We ran vdW-DF-C09 on a freestanding sheet of alpha-molybdenum trioxide (space group Pnma, no. 62) (1 layer) and found that its CBM depth below vacuum is 6.95 eV. Experiment gives MoO3 (Pnma) an electron affinity of 6.4 eV.
We ran WC on the (10-10) surface of HfZr2N3 (space group P-3m1) (11.2 Å film) and found that its WF is 3.33 eV.
When Ga₅InP₅As (space group P3m1, no. 156) is calculated with GGA-PBE, the unit cell dimension a is 3.974 angstrom and the c is 19.51 angstrom.
We ran r²SCAN on the (112̄0) surface plane of AgCrS₂ (silver chromium disulfide) (space group R3m, no. 160) (3.5 Å film) (remark: doubtful: it includes the strain energy of another functional's geometry) and found that its E_surf is 0.57 J m-2.
When CsCl-type AuMg(110) surface (4.7 Å film) is calculated with GGA-PBE, the electronic DOS in a window of about ±0.2 eV centered on the Fermi energy is 0.489 states/eV per atom.
We ran r²SCAN on Al₂NiCo (space group Pmm2, no. 25) and found that its electronic DOS in a window of about ±0.2 eV centered on the Fermi energy is 0.538 states/eV per atom and its Fermi velocity averaged over the Fermi surface is 3.486 10⁵ m/s.
We ran GGA-PBEsol on substitutional Zn on the In site in GaInAu (space group F4̄3m, no. 216) (1 in 8) and found that its energy of substitution is 0.20 eV.
When ordered W₀.₅Mo₀.₅Si₂(010) surface (space group Cmmm, no. 65) (15.7 Å film) is calculated with GGA-PBEsol, the average nearest-neighbor distance is 2.563 angstrom, the film thickness measured between the outermost atomic centers is 14.18 angstrom and the separation of the closest pair of atoms is 2.512 angstrom.
When neutral S on the Se site (site 3 of 5) in Hf₃SSe₅ (space group P3m1, no. 156) (36-atom cell, from the pure elements) is calculated with GGA-PBE (remark: doubtful: it includes the strain energy of another functional's geometry), the energy of formation is -0.46 eV.
We ran LDA on PdPtFe₂ (space group Pmmm, no. 47) (remark: doubtful: it includes the strain energy of another functional's geometry) and found that its E_f is -0.06 eV/atom.
When substitutional Cd on the Mg site (site 2 of 3) in ordered Mg₀.₅Zn₀.₅O (space group Cm, no. 8) (1 in 6) is calculated with GGA-PBEsol, the energy of substitution is 3.54 eV.
When a neutral Ga-site vacancy in ordered Ga₀.₅Al₀.₅P (space group R3m, no. 160) (28-atom cell) is calculated with GGA-PBE, the mean outward relaxation of the nearest neighbours around the defect is -0.071 angstrom and the maximum displacement of a host atom from its unrelaxed position is 0.083 angstrom.
We ran LDA on YLaTe₆ (space group Amm2, no. 38) and found that its electronic DOS in a window of about ±0.2 eV centered on the Fermi energy is 0.277 states/eV per atom.
We ran PET-OMat-S (machine-learned potential) on neutral W on the Mo site (site 1 of 2) in ordered W₀.₂₅Mo₀.₇₅S₂ (space group P6̄m2, no. 187) (48-atom cell, from the pure elements) (remark: doubtful: it includes the strain energy of another functional's geometry) and found that its energy of formation is 0.20 eV.
We ran r²SCAN on In₂Ag₉Au (space group Cmmm, no. 65) and found that its volume per atom is 18.0 Å^3/atom.
We ran PET-OMat-S (machine-learned potential) on the (110) surface of AgCuAl2 (space group P4mm) (9.9 Å film) and found that its E_surf is 0.99 J m-2.